Simulation summary

[r2SCAN+D3(BJ)] alpha-O [C2/m], pressurized to 4.5 GPa: average volume per atom = 12.7 A^3/atom
[r2SCAN+rVV10] W3Ti2S4Se6 [P3m1] (remark: without LO-TO splitting): highest phonon wavenumber at q = 0 (without LO–TO splitting) = 413 1/cm
[WC] SrZn2Ag3 [P6/mmm], on the lattice of SrMg2Ag3: theoretical energy gap = 0.00 eV
[hybrid DFT (HSE06)] SnTlBr3 [R-3]: theoretical energy gap = 3.07 eV
[DFT (PBEsol)] alpha-GaAgO2 [R-3m], pressurized to 2.5 GPa: theoretical smallest valence-to-conduction band gap at the same k-point = 1.897 eV; vs measured: GaAgO2 (β, cristobalite structure, Pna21) at ambient pressure: band gap 2.18 eV
[MACE-MPA-0 (machine-learned potential)] ZrSeH2 [R3m]: polycrystalline shear modulus in the Voigt-Reuss-Hill approximation = 65.53 GPa, E_VRH = 156.2 GPa, elastic stiffness constant C11 = 194.6 GPa, elastic stiffness constant C12 = 59.15 GPa, elastic stiffness constant C13 = 22.90 GPa, elastic stiffness constant C33 = 168.3 GPa
[DFT (r2SCAN)] CdZnMg4O6 [C2/m]: average volume per atom = 10.1 A^3/atom
[MACE-MPA-0 (machine-learned potential)] AuSr2O2I [R-3m]: formation energy = -2.00 eV/atom
[MACE-MPA-0 (machine-learned potential)] RuMoV2 [P4/mmm]: frequency of the lowest Γ-point optical mode (negative values denote imaginary frequencies) = 135.6 1/cm
[DFT-LDA] PdNiCo2Zr2 [C2/m]: near-Fermi-level density of states (DOS, window half-width ≈ 0.2 eV) = 1.171 states/eV per atom
[TASK] CdSiAs2 [I-42d], in the unit cell of ZnSiAs2: theoretical smallest valence-to-conduction band gap at the same k-point = 2.093 eV; vs measured: unstrained CdSiAs2 (chalcopyrite, I-42d): band gap 1.51 eV
[DFT (PBEsol)] RhFeHf2 [P4/mmm]: near-Fermi-level density of states (DOS, window half-width ≈ 0.2 eV) = 0.631 states/eV per atom, mean Fermi velocity ⟨v_F⟩ = 4.368 10⁵ m/s, spin polarisation in the vicinity of the Fermi level = 33.74 %, highest spin moment of any atom = 0.919 Bohr magnetons